step in which adsorbed CHC(O)CHC(O)O and adsorbed O react to give adsorbed CC(O)CHC(O)O and adsorbed OH on Pt(111)
functional: RPBE//rev-vdW-DF2
remark: not checked against measurements
reaction energy for separately adsorbed reactants and products: 0.01 eV

wurtzite GaN with Li on 2.08% of the cation sites and Hf on 4.17% of the cation sites, stress-free, one quasi-random Ga45Hf2LiN48 cell, uniform polarization reversal through the layered hexagonal structure
functional: DFT (r2SCAN)
remark: not checked against measurements
polarisation switching barrier: 420.3 meV per formula unit
energy of the polarization-reversed state with respect to the starting state, for a fixed dopant arrangement: -1.1 meV per formula unit
P$_s$ = ΔP/2 along the c axis: 131.1 μC/cm²

melt-quenched amorphous InGaZnO$_4$ (quench rate 3 K/ps), O atom (bonded to 1 In and 3 Zn; 2.09 Å from the defect) at interstitial H (charge -1; as a hydroxyl; nearest metals Zn at 2.5 Å, In at 2.5 Å, Zn at 2.5 Å, In at 2.6 Å and Zn at 2.6 Å)
functional: DFT (r2SCAN)
remark: such values missed their lab check; a learned potential made the glass; it may ionize in a larger cell; metals trap two of the electrons, and in HSE06 such forms are almost never as stable as charge +1; includes a lasting rearrangement of the glass
¹⁷O quadrupolar coupling constant C_Q: 2.30 MHz
quadrupole asymmetry parameter η: 0.34

C on Ga's site near the interface of Al2O3 on GaN(0001), 1.3 Å into the GaN from interface 1, the Ga face, (0001), of GaN against Al2O3
functional: DFT (r2SCAN)
remark: one site in one model; shallow levels aren't counted
lowest-energy charge state with the Fermi level at the GaN valence band edge: 1 e
q (E$_F$ at GaN CBM): 0.00 e

MoSi2 (space group I4/mmm), free-standing 1.19 nm thick (101) film, 12 atomic layers, both faces Si-terminated and cut 0.99 Å above the next Mo layer, with 7.4 N atoms/nm² adsorbed in an ordered layer on the top face
functional: DFT (r2SCAN)
remark: this method missed its lab check on elements' work functions; partly reconstructed from the ideal cut
work function Φ averaged over both faces: 4.97 eV

luzonite Ga$_3$AlAs$_4$ (space group P-43m), substitutional Ge on the Ga site, an ordered alloy
functional: DD-RSH-CAM
remark: this method missed its lab check
upper limit of the stable charge-state range: 1 e

bare bixbyite In2O3(111), C atom (bonded to 3 H and C; 2.3 Å above the adsorbate-free surface's top heavy atom; one of 3 alike) of intact adsorbed Hf(NEtMe)4, coverage 0.56 per nm²
functional: HSE06 ΔSCF on r2SCAN+rVV10 geometries
remark: its lab check passed, but had no case like this
C 1s core-level binding energy (CLBE, from the surface's pre-adsorption vacuum level, aligned to one measured peak): 289.88 eV

monoclinic ZrO$_2$, substitutional Si on the Zr site neighboring substitutional Ga on the Zr site, charge -1, C1 symmetry
functional: DFT (r2SCAN)
average distance between the defect Si atom and 4 neighboring O atoms: 1.659 angstrom
net μ$_{spin}$: 0 μ_B

W substituting for one Ta atom at a depth of 0.8 Å in Si-terminated TaSi$_2$(10-12)
functional: rev-vdW-DF2
shortest W–Ta distance: 3.11 angstrom

gaseous Co(iPr-amd)2, name: bis(N,N'-diisopropylacetamidinato)cobalt
functional: G0W0@ωB97X-D3(BJ)//ωB97X-D3(BJ)
remark: not checked against measurements
binding energy of occupied level 13, counted from the highest, with levels of like energy grouped: 10.6 eV
binding energy of occupied level 14, counted from the highest, with levels of like energy grouped: 10.9 eV
binding energy of occupied level 15, counted from the highest, with levels of like energy grouped: 11.0 eV
binding energy of occupied level 16, counted from the highest, with levels of like energy grouped: 11.7 eV
binding energy of occupied level 17, counted from the highest, with levels of like energy grouped: 11.7 eV
binding energy of occupied level 18, counted from the highest, with levels of like energy grouped: 11.8 eV

a-InGaZnO (In:Ga:Zn = 2:1:1), In atom (bonded to 6 O at 2.10 to 2.32 Å), defect-free, quenched sample 8
functional: LAK on r2SCAN geometries
remark: such values missed their lab check, which had only other elements; a learned potential made the glass
quadrupole coupling constant C_Q of ¹¹⁵In: 53 MHz

the transition state of the gas-phase reaction Hf(CH3)2Cp2 + HOSiH2OSiH2OH → Hf(OSiH2OSiH2OH)(CH3)Cp2 + CH4, singlet path; path: direct proton transfer from the second OH; second reactant: a molecular model of a pair of neighbouring silanols; surface modeled: silica
functional: ωB97X-D3(BJ)
length of the Hf-C bond being cleaved: 2.49 angstrom
Mayer bond order of the breaking Hf–C bond: 0.63
H-O distance (shorter breaking bond): 0.96 Å
H-O Mayer bond order (shorter breaking bond): 0.90
H-O distance (longer breaking bond): 1.09 Å
H-O Mayer bond order (longer breaking bond): 0.53

lanthanum and tungsten co-doped Hf$_{0.5}$Zr$_{0.5}$O$_2$, antipolar orthorhombic phase (Pbca), at 12.5% and 6.25% of cation sites, respectively, stress-free, one quasi-random Hf13Zr13La4W2O64 cell
functional: HSE06 on r2SCAN+rVV10 geometries
remark: not checked against measurements
calculated band gap E$_g$ (counting any defect levels): 3.79 eV

the reaction CH* → C* + H* on Ir(111) precovered with 3.9 N per nm², 1.03 nm² cell
functional: r2SCAN+rVV10//rev-vdW-DF2
remark: the same calculation in rev-vdW-DF2 missed its lab check on clean surfaces' barriers
activation energy from the adsorbed reactant: 1.24 eV
transition-state energy relative to the separately adsorbed products: 0.58 eV
transition-state energy relative to that on the clean surface, both referenced to the gas phase: 0.66 eV

bare monoclinic WO3(001), etch step *OH + *OH → *O + H2O(g) (H2O forming from OH and a neighbouring OH; once the site has reacted with 2 HBr), 1.08 nm² cell
functional: r2SCAN+rVV10
remark: not checked against measurements
E$_{des}$ of the gaseous product: 0.85 eV

GaN, Ga interstitial neighboring substitutional Cd on the Ga site, charge +1, spin 1/2, about Cs symmetry, nucleus: N with 4 Ga at 1.94 to 1.95 Å, 5.01 Å from the atom with the most spin, mean of 2 alike
functional: hybrid DFT (HSE06)
remark: this charge is never the stable one
¹⁴N isotropic hyperfine coupling constant: 4.16 MHz
axial part b of the ¹⁴N hyperfine interaction (A∥ = a$_{iso}$ + 2b): 0.41 MHz
¹⁴N NQCC: 0.22 MHz
η: 0.41
spin-up minus spin-down electron count in the atom's Voronoi cell: 0.009 electrons
l = 0 projected spin population in the atom's PAW sphere: 0.001 electrons

aqueous Ti-O scission with HCl as the etching species (Ti(OH)$_3$-OTi(OH)$_3$ cluster for TiO$_2$), 3 further explicit waters, etchant at 1 mol/L, its parts already together, a path on which the metal first binds the new group
functional: PBE0-D3(BJ)/SMD//B3LYP-D4
remark: this method missed its lab check; the change with temperature is unreliable; the metal has fewer neighbors than in many solids, so may react far more easily than its film; the metal may hold too few waters; ωB97M-V's barriers on metals are below measured ones; forms with a further bridge, which can be much lower, were left out
log10(k$_{Eyring}$/s⁻¹) per bond at 80 °C with 1 mol/L pre-associated etchant: 4.0

Y$_2$Si$_2$O$_7$ in the amorphous state, reaction Y-O + NH3 → Y-NH2 + H-O of one molecule with one Y-O bond, at one 2.37 Å bond picked as typical, with the attacked Y bonded to 7 O, and the leaving O to 1 Si and 2 Y at angles of 87° and 129° to the bond
functional: rev-vdW-DF2 on r2SCAN+rVV10 geometries
remark: the same calculation in r2SCAN+rVV10 missed its lab check on reaction energies; a learned potential made the glass; other bonds change too; the search is unsure in glasses with a metal; the attacked bond doesn't fully break
E(product) − E(empty glass) − E(free molecule): 2.06 eV

HfZrO$_4$ (space group Pc), substitutional W on the Hf site neighboring substitutional Si on the Hf site, polar orthorhombic phase, Hf and Zr in alternate (001) planes, charge 0, spin 1, about C1 symmetry, nucleus: O with 1 W at 2.06 Å, 1 Hf at 2.10 Å and 1 Zr at 2.14 Å, 2.06 Å from the atom with the most spin
functional: hybrid DFT (HSE06)
¹⁷O principal hyperfine coupling constant (smallest in magnitude): -0.41 MHz
intermediate-magnitude principal value of the ¹⁷O hyperfine tensor: 1.00 MHz
¹⁷O principal hyperfine coupling constant (largest in magnitude): 6.90 MHz
core-polarisation term of the isotropic ¹⁷O HFCC: 1.69 MHz

Si3N4 on the polar faces of GaN, Si atom (bonded to 1 O at 1.64 Å and 3 N at 1.75 to 1.80 Å; bonded to the added O; 1.0 Å into the amorphous Si3N4 from the interface at the N face (000-1) of GaN) at a Si dangling bond (backed by three N) with added OH (charge 0; 1.4 Å into the amorphous Si3N4 from the interface at the N face (000-1) of GaN) in a stack
functional: HSE06 ΔSCF
remark: atoms' shifts narrowly missed their lab check; one small model of the interface; the frozen core made Si's shifts 12% too large in test molecules
defect-induced shift in the Si 2p binding energy of the same atom: 0.49 eV

one Ti adatom on the Au(111) surface biaxially compressed by 3%
functional: transition-state theory on PBEsol with r2SCAN+rVV10's prefactor
remark: not checked against measurements; the adatom is metastable, as it's lower once it enters or rearranges the surface; only a scale, as the barrier is under 3 kT
jump rate per path along the easiest diffusion direction at 25 °C: 1.1e+12 s⁻¹
jump rate per path along the easiest diffusion direction at 100 °C: 1.3e+12 s⁻¹
jump rate per path along the easiest diffusion direction at 250 °C: 1.6e+12 s⁻¹
jump rate per path along the easiest diffusion direction at 400 °C: 1.8e+12 s⁻¹

Si vacancy with added 4 H near the interface of HfO2/SiO2 on Si(001), 3.0 Å into the Si from interface 1, the upper (001) face of Si against SiO2
functional: HISS
remark: one site in one model; a nearby site is lower; a lower state of another sort isn't counted; not checked against measurements
energy released on binding 4 free H atoms at constant charge 0: 13.09 eV
E$_b$(4 H), free-atom reference, positive if bound, E$_F$ at E$_V$(Si): 12.68 eV
binding energy relative to 4 free H atoms (positive if bound), Fermi level at mid-gap of Si: 13.09 eV
E$_b$ relative to 4 isolated H atoms (E$_b$ > 0 if bound), E$_F$ at the conduction band minimum of Si: 12.42 eV

a free-standing (10-10) film of 6 cation layers cut from wurtzite (P63mc) AlN, 3×2 cell, bare, doped with 1 In for Al per 92 Å² cell, dopants in the second cation layer
functional: r2SCAN+rVV10
remark: this method missed its lab check
segregation energy per In atom from the film center, negative if favored: -0.135 eV per In

ZrSiO$_4$ (space group I4$_1$/amd), O vacancy neighboring substitutional Al on the Si site, charge 0, spin 1/2, about Cs symmetry, nucleus: Zr with 7 O at 2.07 to 2.25 Å, 3.69 Å from the atom with the most spin
functional: hybrid DFT (HSE06)
f-electron spin density integrated over the atomic PAW sphere: 0.001 electrons